DFT results

crystal of BP grown at anion share 0.15 and a temperature of 1100 °C, with beryllium doping of 10^18.95 per cm³ by r2SCAN (remark: in holes, at the solubility limit) → log10 of the doping limit in cm⁻³ 19.44